Relaxed structures from a DFT study of an O vacancy near the interface of amorphous ZrO2 on amorphous Al2O3

They can include metastable forms and reference structures, such as a clean host or a free molecule. Learned potentials proposed many of the starting structures, and made any amorphous part.

A reaction's end (Al52H2O157Zr40, charge +2), relaxed in r2SCAN:
251
Lattice="11 0 0 0 11 0 0 0 23.5601" pbc="T T T"
O 6.553 2.678 0.047
O 0.713 4.513 0.112
Al 7.828 5.693 0.127
Al 3.277 7.141 0.083
Zr 0.048 6.564 0.15
Zr 4.588 2.206 0.425
Zr 1.117 9.487 0.352
O 9.603 3.102 0.505
O 3.73 5.402 0.52
O 2.304 0.171 0.573
O 7.123 7.227 0.611
Zr 8.148 1.764 0.852
O 10.085 8.319 0.979
Zr 8.024 8.945 1.019
Zr 4.476 9.966 1.073
O 1.67 7.553 1.266
O 4.373 7.765 1.419
O 8.645 10.929 1.432
O 0.834 1.953 1.656
O 7.472 4.917 1.686
O 6.323 9.836 1.752
Zr 5.364 5.748 1.863
O 4.349 1.023 2.006
O 4.976 3.638 2.019
Zr 10.996 3.821 2.149
O 10.223 5.887 2.084
O 0.728 9.831 2.344
O 6.978 1.579 2.614
O 3.293 9.835 2.729
Zr 2.063 0.593 2.761
O 1.632 4.321 3.028
Zr 10.566 8.12 2.978
O 8.494 8.909 3.084
Zr 2.959 7.889 3.241
O 3.921 6.1 3.343
O 6.618 6.658 3.4
Zr 8.295 5.322 3.473
Zr 7.431 10.749 3.49
Zr 5.202 2.328 3.582
O 9.533 3.616 3.625
O 1.17 7.087 3.915
O 3.284 1.6 4.102
O 9.09 0.737 4.181
O 6.955 3.884 4.244
O 9.403 6.961 4.384
O 6.013 9.52 4.418
O 0.986 0.735 4.473
Zr 2.728 4.875 4.568
O 4.442 3.839 4.728
Zr 7.436 7.919 4.862
O 10.884 9.023 4.878
Zr 8.355 2.482 5.039
O 6.506 1.396 5.154
O 3.384 8.305 5.175
Zr 10.393 10.849 5.509
O 1.754 3.354 5.617
O 8.399 9.687 5.618
O 7.543 5.956 5.706
Zr 0.111 7.144 5.799
Zr 2.355 1.392 5.975
Zr 5.858 4.703 6.005
O 1.693 5.855 6.083
Zr 4.764 9.408 6.109
O 4.183 0.377 6.227
O 10.044 1.966 6.29
O 10.219 5.396 6.448
O 4.213 5.872 6.441
O 6.448 8.257 6.619
O 7.757 3.481 6.731
O 1.32 10.849 6.779
O 4.885 3.201 7.199
Zr 0.719 4.13 7.192
Zr 5.764 1.338 7.42
O 1.039 8.027 7.387
O 9.919 10.415 7.537
O 7.777 0.763 7.638
Zr 8.454 5.311 7.579
Zr 2.918 6.866 7.609
Zr 7.839 9.547 7.603
O 1.565 2.344 7.909
O 8.929 7.559 7.858
O 5.819 10.284 7.927
O 6.4 5.266 8.004
O 3.724 8.711 7.951
Zr 9.503 1.601 8.244
O 9.989 3.751 8.413
Zr 0.705 9.83 8.392
O 1.581 5.447 8.5
O 3.905 0.936 8.771
Zr 5.083 4.152 9.039
O 6.117 2.329 9.259
O 4.079 6.043 9.439
O 10.934 0.717 9.515
Zr 4.286 10.03 9.492
O 8.566 5.589 9.613
O 8.434 9.541 9.629
Zr 2.273 1.761 9.73
O 3.199 3.639 9.804
O 2.154 10.389 9.812
Zr 9.383 7.532 9.912
O 0.042 8.71 10.019
O 8.899 2.209 10.124
O 5.815 8.467 10.182
O 2.285 7.424 10.338
Zr 2.11 5.355 10.453
O 0.783 3.743 10.577
Zr 9.634 4.085 10.554
O 5.758 10.94 10.65
O 10.63 6.109 11.022
O 5.669 4.022 11.056
Zr 4.463 7.275 11.079
Zr 5.763 1.854 11.204
Zr 7.224 9.672 11.211
Zr 10.088 0.88 11.441
O 3.795 1.581 11.412
Zr 1.55 9.062 11.468
O 3.686 9.13 11.462
O 8.367 7.876 11.606
O 1.301 1.428 11.68
O 7.984 0.561 11.969
O 8.315 4.461 12.185
Al 6.615 4.823 12.22
O 3.233 5.941 12.243
O 10.194 2.723 12.28
Al 0.889 3.166 12.266
O 6.141 6.52 12.306
O 10.879 10.154 12.271
Al 2.752 1.232 12.831
Al 10.707 6.336 12.773
O 1.008 7.56 12.992
O 6.361 2.342 13.142
O 0.678 4.852 13.106
Al 7.528 7.395 13.139
O 6.946 9.142 13.22
O 2.232 2.942 13.411
O 2.112 10.429 13.353
Al 8.007 1.407 13.602
Al 2.475 6.746 13.627
O 9.104 6.377 13.672
O 4.206 0.684 13.852
O 9.703 0.72 13.888
H 6.752 4.723 13.931
Al 0.271 10.661 14.016
Al 8.502 4.596 14.09
O 3.576 8.084 14.132
H 5.462 5.289 14.301
Al 3.575 9.995 14.391
Al 5.51 1.633 14.527
O 8.61 2.867 14.492
Al 1.497 4.124 14.653
O 6.911 0.525 14.802
O 4.682 5.557 14.829
O 6.764 7.265 14.908
Al 6.83 9.743 14.876
O 0.854 1.169 14.973
Al 10.212 2.112 15.043
O 2.077 5.838 15.118
Al 4.939 7.473 15.167
O 10.807 3.878 15.371
O 5.154 9.429 15.449
O 10.815 9.618 15.378
O 8.214 9.155 15.82
O 5.037 2.715 15.893
O 8.444 5.224 15.884
O 3.092 10.768 15.944
O 2.265 3.149 15.953
Al 2.205 1.313 16.124
Al 8.2 7.279 16.083
Al 4.573 4.455 16.247
O 10.008 7.054 16.412
O 9.726 1.214 16.511
Al 9.336 10.401 16.52
Al 10.285 5.196 16.555
Al 0.068 8.455 16.684
O 4.217 7.188 16.786
Al 2.365 6.269 16.872
O 5.953 4.912 17.228
Al 4.321 10.178 17.184
O 1.627 7.868 17.341
O 7.309 2.756 17.42
Al 7.726 4.553 17.387
O 3.322 4.838 17.481
O 0.854 5.345 17.454
Al 5.595 2.194 17.566
O 5.385 0.503 17.738
Al 8.577 1.611 17.745
Al 2.107 3.49 17.719
O 7.355 7.106 17.688
O 2.556 1.683 17.833
O 10.359 9.687 17.805
O 8.023 10.959 17.76
Al 5.528 7.394 17.998
O 9.564 4.44 18.061
O 5.47 9.13 18.152
O 2.915 10.088 18.35
Al 6.728 10.288 18.767
O 4.853 3.13 18.87
Al 2.119 8.655 18.882
Al 5.681 4.754 19.034
O 1.028 3.539 19.124
O 7.5 4.918 19.193
Al 0.07 5.091 19.226
O 9.086 2.075 19.335
Al 2.705 0.558 19.379
O 5.251 6.439 19.424
Al 8.03 7.119 19.407
Al 10.697 10.395 19.408
O 0.874 0.663 19.648
O 9.748 6.822 19.599
O 7.651 8.928 19.622
Al 8.778 3.802 19.825
O 0.67 8.992 19.832
O 1.16 6.26 20.077
O 3.076 7.932 20.145
O 6.67 0.427 20.252
O 2.763 2.039 20.407
Al 1.011 2.299 20.386
Al 4.032 3.212 20.592
Al 0.016 7.545 20.581
O 9.467 10.822 20.567
Al 8.219 1.261 20.736
O 10.197 4.318 20.735
O 3.74 10.659 20.707
O 5.44 4.457 20.789
Al 2.724 6.321 20.983
O 7.84 3.039 21.145
O 7.261 7 21.092
O 2.982 4.539 21.283
Al 7.231 8.763 21.328
Al 5.253 0.308 21.444
Al 5.742 6.134 21.399
Al 3.942 8.918 21.383
O 5.064 2.215 21.673
O 5.644 9.377 21.672
Al 6.408 3.478 22.013
O 4.312 6.998 21.987
O 0.411 2.425 22.061
O 0.055 8.057 22.267
Al 9.511 10.627 22.317
O 8.403 0.975 22.509
Al 10.314 3.868 22.545
O 8.381 9.285 22.549
O 1.944 6.356 22.62
O 6.443 5.125 22.789
O 9.416 5.516 22.953
O 3.084 8.944 23.036
O 0.053 10.978 23.043
Al 2.477 4.547 23.076
O 5.051 0.313 23.226
O 2.727 2.774 23.4
Al 1.235 1.547 23.482

A reaction's end (Al52H2O157Zr40, charge +2), relaxed in r2SCAN under constraints:
251
Lattice="11 0 0 0 11 0 0 0 23.5601" pbc="T T T"
O 6.553 2.685 0.053
O 0.712 4.518 0.112
Al 7.832 5.7 0.135
Al 3.278 7.148 0.086
Zr 0.051 6.571 0.153
Zr 4.587 2.212 0.427
Zr 1.119 9.495 0.359
O 9.603 3.107 0.506
O 3.73 5.408 0.523
O 2.305 0.18 0.575
O 7.13 7.235 0.617
Zr 8.149 1.769 0.853
O 10.094 8.328 0.984
Zr 8.032 8.952 1.023
Zr 4.484 9.972 1.076
O 1.672 7.559 1.269
O 4.378 7.773 1.419
O 8.654 10.936 1.435
O 0.835 1.959 1.659
O 7.475 4.924 1.692
O 6.331 9.843 1.756
Zr 5.367 5.755 1.866
O 4.353 1.032 2.008
O 4.981 3.645 2.016
O 10.224 5.893 2.087
Zr 0 3.827 2.151
O 0.737 9.836 2.35
O 6.983 1.583 2.615
O 3.3 9.845 2.729
Zr 2.071 0.602 2.763
O 1.636 4.328 3.027
Zr 10.575 8.123 2.985
O 8.501 8.915 3.088
Zr 2.961 7.9 3.243
O 3.922 6.112 3.341
O 6.619 6.66 3.409
Zr 8.304 5.328 3.477
Zr 7.439 10.757 3.494
Zr 5.21 2.34 3.582
O 9.541 3.622 3.63
O 1.177 7.085 3.923
O 3.296 1.607 4.105
O 9.098 0.742 4.194
O 6.964 3.885 4.243
O 9.412 6.968 4.387
O 6.026 9.531 4.425
O 0.992 0.745 4.472
Zr 2.727 4.89 4.569
O 4.449 3.862 4.71
Zr 7.446 7.924 4.866
O 10.898 9.026 4.883
Zr 8.368 2.49 5.046
O 6.516 1.401 5.155
O 3.393 8.319 5.17
Zr 10.405 10.851 5.516
O 1.762 3.363 5.617
O 8.417 9.683 5.624
O 7.564 5.955 5.702
Zr 0.112 7.144 5.81
Zr 2.363 1.402 5.973
Zr 5.867 4.724 5.988
O 1.697 5.861 6.097
Zr 4.77 9.414 6.114
O 4.183 0.383 6.241
O 10.064 1.978 6.305
O 10.225 5.385 6.444
O 4.218 5.883 6.446
O 6.459 8.259 6.623
O 7.768 3.479 6.736
O 1.33 10.855 6.773
O 4.891 3.212 7.166
Zr 0.728 4.131 7.196
Zr 5.784 1.352 7.403
O 1.05 8.03 7.392
O 9.933 10.416 7.543
O 7.799 0.763 7.633
Zr 8.466 5.312 7.594
Zr 2.924 6.872 7.625
Zr 7.847 9.552 7.604
O 1.593 2.35 7.91
O 8.957 7.528 7.851
O 5.836 10.297 7.92
O 6.415 5.283 7.985
O 3.736 8.721 7.953
Zr 9.508 1.618 8.252
O 9.994 3.768 8.43
Zr 0.723 9.836 8.388
O 1.605 5.431 8.51
O 3.941 0.961 8.807
Zr 5.088 4.165 8.998
O 6.14 2.343 9.208
O 4.096 6.045 9.427
O 10.952 0.729 9.511
Zr 4.321 10.04 9.494
O 8.446 9.507 9.615
Zr 2.273 1.757 9.737
O 8.553 5.58 9.652
O 3.228 3.634 9.845
O 2.175 10.402 9.804
Zr 9.409 7.535 9.905
O 0.065 8.714 10.008
O 8.925 2.227 10.152
O 5.835 8.479 10.153
O 2.307 7.419 10.32
Zr 2.119 5.353 10.469
O 0.785 3.716 10.563
Zr 9.643 4.091 10.583
O 5.796 10.954 10.663
O 5.763 4.048 10.976
O 10.673 6.117 10.988
Zr 5.678 1.882 11.149
Zr 4.502 7.275 11.059
Zr 7.255 9.662 11.22
Zr 10.12 0.868 11.442
O 3.751 1.562 11.443
O 3.717 9.127 11.443
Zr 1.587 9.063 11.453
O 8.449 7.892 11.635
O 1.298 1.42 11.696
O 8.1 0.463 11.948
Al 6.673 4.882 12.143
O 3.279 5.948 12.233
O 10.217 2.716 12.345
Al 0.91 3.156 12.254
O 8.37 4.504 12.311
O 6.218 6.57 12.261
O 10.903 10.136 12.253
Al 10.757 6.388 12.735
Al 2.724 1.217 12.874
O 6.371 2.14 13.048
O 0.727 4.881 13.025
O 1.068 7.577 12.966
Al 7.591 7.397 13.159
O 6.969 9.141 13.23
O 2.118 10.398 13.348
O 2.22 2.949 13.439
Al 7.984 1.322 13.578
Al 2.518 6.74 13.624
O 9.221 6.404 13.708
O 9.667 0.623 13.916
O 4.16 0.697 13.911
H 6.19 4.338 13.884
Al 0.263 10.6 14.001
O 3.591 8.085 14.136
Al 8.913 4.519 14.156
H 5.317 5.142 14.219
Al 3.565 9.983 14.415
Al 5.503 1.639 14.518
O 8.579 2.786 14.485
Al 1.435 4.162 14.621
O 6.89 0.508 14.835
O 4.618 5.586 14.841
O 0.831 1.131 14.915
O 6.773 7.261 14.902
Al 6.814 9.729 14.89
Al 10.173 2.024 14.995
O 2.014 5.854 15.106
O 10.619 4.039 15.171
Al 4.941 7.435 15.167
O 10.817 9.588 15.383
O 5.14 9.425 15.473
O 8.204 9.152 15.833
O 4.971 2.732 15.889
O 8.422 5.235 15.878
O 1.966 3.126 15.982
O 3.037 10.739 15.961
Al 2.143 1.292 16.123
Al 8.176 7.283 16.097
Al 4.574 4.501 16.263
O 9.749 1.222 16.529
O 9.973 7.077 16.465
Al 9.325 10.402 16.519
Al 10.244 5.252 16.579
Al 0.059 8.457 16.708
O 4.203 7.177 16.799
Al 2.337 6.262 16.86
O 5.942 4.93 17.247
Al 4.305 10.174 17.186
O 7.277 2.752 17.395
Al 7.707 4.541 17.372
O 3.272 4.801 17.434
O 0.817 5.349 17.449
O 1.616 7.861 17.355
Al 5.554 2.199 17.553
O 5.364 0.505 17.741
Al 8.557 1.62 17.731
Al 2.061 3.471 17.721
O 7.332 7.117 17.701
O 8.01 10.967 17.748
O 2.575 1.685 17.817
O 10.355 9.705 17.808
O 9.548 4.426 18.048
Al 5.507 7.396 18.014
O 5.455 9.133 18.17
O 2.908 10.086 18.364
Al 6.717 10.298 18.763
O 4.846 3.143 18.876
Al 2.112 8.654 18.891
Al 5.686 4.754 19.05
O 1.008 3.54 19.134
O 7.495 4.909 19.188
Al 0.057 5.096 19.234
O 9.059 2.079 19.325
Al 2.712 0.564 19.377
O 5.224 6.431 19.435
Al 8.03 7.141 19.404
Al 10.696 10.407 19.411
O 0.878 0.671 19.643
O 9.746 6.819 19.597
O 7.658 8.947 19.623
Al 8.768 3.801 19.825
O 0.659 8.995 19.833
O 1.158 6.262 20.076
O 3.068 7.94 20.158
O 6.665 0.433 20.252
O 2.763 2.047 20.401
Al 1.012 2.3 20.393
Al 4.033 3.218 20.595
Al 0.012 7.547 20.583
O 9.47 10.839 20.571
Al 8.212 1.266 20.737
O 10.185 4.324 20.735
O 3.739 10.668 20.713
O 5.443 4.46 20.802
Al 2.724 6.326 20.987
O 7.254 7.01 21.081
O 7.841 3.043 21.156
O 2.982 4.545 21.286
Al 7.23 8.774 21.328
Al 5.253 0.315 21.448
Al 5.74 6.14 21.405
Al 3.94 8.927 21.389
O 5.063 2.221 21.678
O 5.643 9.384 21.676
Al 6.41 3.485 22.022
O 4.312 7.006 21.994
O 0.408 2.431 22.064
O 0.051 8.057 22.268
Al 9.511 10.635 22.319
O 8.396 0.976 22.512
Al 10.31 3.875 22.547
O 8.384 9.289 22.549
O 1.944 6.362 22.622
O 6.448 5.135 22.795
O 9.417 5.524 22.955
O 3.084 8.952 23.041
O 0.054 10.984 23.045
Al 2.477 4.554 23.079
O 5.055 0.319 23.229
O 2.725 2.78 23.401
Al 1.234 1.554 23.486

A reaction's end (Al52H2O157Zr40, charge +2), relaxed in r2SCAN:
251
Lattice="11 0 0 0 11 0 0 0 23.5601" pbc="T T T"
Al 3.322 7.096 0.042
O 0.761 4.465 0.1
Zr 0.075 6.509 0.101
Zr 1.173 9.426 0.334
Zr 4.665 2.229 0.387
O 2.385 0.113 0.534
O 9.671 3.059 0.478
O 3.753 5.375 0.528
O 7.151 7.25 0.477
Zr 8.179 1.792 0.786
Zr 4.549 9.951 0.984
O 10.142 8.192 1.084
Zr 8.129 8.861 1.127
O 1.694 7.528 1.202
O 4.447 7.723 1.37
O 7.526 4.956 1.489
O 8.636 10.933 1.463
O 0.899 1.863 1.616
Zr 5.426 5.73 1.809
O 6.356 9.768 1.768
O 5.077 3.65 1.948
O 4.42 1.059 1.974
Zr 0.07 3.72 2.13
O 10.348 5.768 2.076
O 0.841 9.77 2.35
O 7.082 1.687 2.609
Zr 2.127 0.526 2.706
O 3.43 9.845 2.67
Zr 10.895 7.855 3.016
O 1.658 4.138 3.145
Zr 3.205 7.879 3.218
O 8.548 8.989 3.212
Zr 8.38 5.294 3.269
O 6.791 6.673 3.319
O 4.126 6.077 3.386
Zr 7.471 10.819 3.363
O 9.533 3.494 3.519
Zr 5.212 2.388 3.554
O 1.565 6.869 3.693
O 3.314 1.548 4.082
O 7.031 3.991 4.221
O 9.48 6.862 4.291
O 1.006 0.73 4.458
O 8.998 0.533 4.591
O 4.413 3.891 4.625
Zr 2.629 5.054 4.6
O 6.265 9.664 4.569
O 0.192 8.808 4.845
Zr 7.497 7.934 4.857
O 6.464 1.537 5.134
Zr 8.388 2.526 5.085
O 3.594 8.361 5.148
Zr 10.632 10.599 5.474
O 1.931 3.426 5.814
Zr 2.436 1.427 5.912
Zr 5.782 4.769 5.904
O 7.414 6.097 5.858
O 8.979 8.9 6.033
O 1.319 5.98 6.061
O 4.237 0.438 6.242
Zr 10.495 7.213 6.215
Zr 4.821 9.471 6.232
O 10.075 2.419 6.328
O 9.896 5.228 6.338
O 3.955 5.844 6.378
O 7.489 3.482 6.722
O 6.547 8.454 6.722
O 1.397 10.876 6.785
O 4.761 3.228 7.078
Zr 0.488 4.148 7.07
Zr 5.867 1.504 7.291
O 7.919 0.891 7.489
Zr 2.695 6.918 7.536
O 0.901 8.132 7.464
O 10.017 10.588 7.528
Zr 7.894 9.791 7.618
Zr 8.245 5.229 7.703
O 6.212 5.336 7.98
O 9.277 7.101 8.014
O 3.677 8.795 7.986
O 5.854 10.5 7.996
O 1.04 2.381 8.099
Zr 9.745 1.697 8.249
O 1.365 5.49 8.476
Zr 0.777 9.898 8.487
O 9.797 3.948 8.56
O 3.715 1.061 8.772
Zr 4.859 4.165 8.892
O 6.04 2.409 9.169
O 3.869 6.083 9.271
O 8.348 9.39 9.53
Zr 4.262 10.209 9.508
O 10.969 0.644 9.626
Zr 2.091 1.802 9.785
O 3.053 3.68 9.752
O 8.132 5.527 9.924
O 2.149 10.455 9.897
Zr 9.449 7.513 10.006
O 8.968 2.148 10.113
O 10.979 8.781 10.097
O 5.751 8.518 10.208
O 2.18 7.494 10.289
Zr 1.973 5.384 10.384
O 5.749 0.061 10.724
O 0.741 3.737 10.68
Zr 9.611 4.009 10.683
O 5.654 4.223 10.861
Zr 4.25 7.351 10.882
O 10.59 6.088 11.088
Zr 5.617 2.043 11.153
Zr 7.168 9.682 11.222
Al 6.997 5.217 11.284
O 3.703 1.707 11.441
O 3.627 9.187 11.433
Zr 10.121 0.838 11.523
O 8.296 7.834 11.612
Zr 1.522 9.049 11.61
O 1.258 1.46 11.794
O 8.146 0.397 11.978
O 3.252 5.995 12.115
O 10.145 2.754 12.304
O 8.212 4.451 12.26
O 6.176 6.481 12.335
Al 0.872 3.195 12.405
O 10.885 10.105 12.363
Al 2.747 1.26 12.904
Al 10.783 6.301 12.883
O 6.434 2.195 12.995
H 5.563 6.078 13.046
O 1.126 7.482 13.029
O 0.707 4.828 13.207
Al 7.605 7.429 13.229
O 6.939 9.138 13.215
O 2.098 10.482 13.374
O 2.233 2.926 13.544
Al 8.077 1.41 13.556
O 9.122 6.361 13.683
Al 2.72 6.637 13.719
O 4.223 0.663 13.841
O 9.798 0.791 13.87
Al 8.396 4.593 14.135
O 3.557 8.188 14.128
Al 0.31 10.711 14.092
H 6.727 4.66 14.241
O 4.634 5.9 14.441
Al 3.559 10.015 14.41
Al 5.587 1.558 14.452
O 8.623 2.876 14.503
O 7.019 0.522 14.743
Al 1.593 4.072 14.858
O 6.832 7.28 14.919
Al 6.863 9.775 14.877
O 0.858 1.21 15.081
Al 10.222 2.15 15.112
O 2.143 5.792 15.216
Al 4.946 7.576 15.158
Al 5.505 4.679 15.335
O 5.191 9.479 15.423
O 10.822 9.649 15.405
O 5.258 2.927 15.524
O 10.874 3.845 15.464
O 8.238 9.188 15.816
O 3.008 10.718 15.94
O 8.46 5.228 15.956
Al 8.247 7.323 16.115
Al 2.199 1.295 16.232
O 2.431 3.151 16.167
O 10.026 7.085 16.366
O 9.639 1.214 16.502
Al 9.351 10.409 16.549
Al 10.28 5.19 16.59
Al 0.104 8.457 16.684
O 4.38 7.3 16.811
Al 2.332 6.239 16.98
O 5.912 4.918 17.073
Al 4.361 10.3 17.132
O 5.267 0.774 17.154
Al 5.523 2.433 17.283
O 1.683 7.91 17.309
O 7.265 2.841 17.519
Al 7.704 4.64 17.506
O 0.771 5.489 17.49
O 7.402 7.176 17.687
Al 8.506 1.629 17.753
O 10.37 9.675 17.818
O 8.035 10.944 17.816
O 2.514 1.507 17.932
Al 2.577 3.352 17.954
Al 5.653 7.627 17.989
O 9.611 4.36 18.077
O 3.242 5.157 18.068
O 5.594 9.368 18.163
O 3.036 10.051 18.385
O 4.444 3.137 18.567
Al 4.949 4.97 18.641
Al 2.181 8.638 18.857
Al 6.972 10.157 18.939
O 1.193 3.522 19.099
Al 0.189 5.029 19.181
O 7.651 5.093 19.247
O 9.14 2.038 19.314
Al 2.704 0.474 19.446
O 5.369 6.585 19.359
Al 10.723 10.352 19.419
Al 8.04 6.919 19.474
O 9.775 6.821 19.636
O 0.877 0.61 19.729
Al 8.849 3.815 19.77
O 7.686 8.774 19.762
O 0.729 8.965 19.82
O 1.167 6.222 20.12
O 3.102 7.889 20.129
O 6.721 0.399 20.251
Al 1.012 2.291 20.359
O 5.378 4.41 20.425
O 2.768 1.975 20.456
Al 4.004 3.181 20.555
Al 0.047 7.527 20.571
O 9.461 10.747 20.558
Al 8.284 1.255 20.713
O 10.306 4.208 20.703
O 3.781 10.604 20.75
Al 2.729 6.281 20.963
O 7.879 3.031 21.069
Al 5.732 6.052 21.172
O 7.321 6.88 21.236
O 3.014 4.499 21.305
Al 5.307 0.258 21.427
Al 3.999 8.846 21.361
Al 7.279 8.626 21.484
O 5.094 2.197 21.571
O 5.694 9.328 21.713
Al 6.4 3.438 21.832
O 4.347 6.926 21.92
O 0.46 2.368 22.062
O 0.08 8.049 22.277
Al 9.55 10.588 22.31
O 8.479 0.966 22.482
Al 10.375 3.814 22.513
O 6.34 5.039 22.609
O 1.977 6.319 22.61
O 8.438 9.261 22.65
O 9.444 5.467 22.889
O 3.147 8.892 23.014
Al 2.514 4.51 23.072
O 0.09 10.923 23.052
O 5.165 0.338 23.207
Al 1.301 1.483 23.437
O 2.783 2.737 23.397
Al 7.767 5.725 23.406
O 6.614 2.673 23.483
